DFT results

harmonic transition-state theory on optB88-vdW//rev-vdW-DF2 predicts that the reaction C2H4* → CH2CH* + H* on Si-terminated tetragonal MoSi2(112) (remark: the same calculation in rev-vdW-DF2 missed its lab check on barriers; the surface itself rearranges) has a log10 k$_{fwd}$ (s⁻¹) at 200 °C of 1.0, a log10 k$_{fwd}$ (s⁻¹) at 300 °C of 3.1, a log10 k$_{fwd}$ (s⁻¹) at 400 °C of 4.5, a log10 of the site-normalized backward rate constant in s⁻¹ at unit coverages, 300 °C of 1.9 and a log10 of the probability of reaction per surface impingement from the gas at 300 °C of -3.2.
r2SCAN+SOC + Boltzmann transport with a constant relaxation time gives AlB2-type NbB2 (space group P6/mmm) (r2SCAN structure) (remark: the same calculation in r2SCAN missed its lab check on Hall coefficients for a constant mean free path) an initial slope dρ_H/dB of the ordinary Hall resistivity for B ∥ a at 295 K (negative if electron-like) of -1.29 ×10⁻¹⁰ m³/C, a normal Hall coefficient at 295 K in a weak magnetic field parallel to c (negative for n-type conduction) of -0.855 ×10⁻¹⁰ m³/C and an ordinary Hall effect (OHE) coefficient averaged over orientations at 295 K (weak field, negative for electrons) of -1.14 ×10⁻¹⁰ m³/C.
ωB97M-V//ωB97X-D3(BJ) gives the gas-phase electron–SbFCl$_2$ collision process yielding the SbCl$_2$⁺ fragment ion, a neutral F atom and 2 free electrons (remark: not checked against measurements) a thermochemical reaction threshold ΔE(0 K) of 12.93 eV.
r2SCAN with semicore states gives an O atom (bonded to 1 Ga and 2 Zn at 1.77 to 1.99 Å) in amorphous InGaZnO4 of low density (5.53 g/cm³) (defect-free, quenched sample 3) (remark: such values missed their lab check; a learned potential made the glass; the sign means little, as η is near 1) a ¹⁷O quadrupole coupling C_Q (eQV_zz/h) of -4.85 MHz.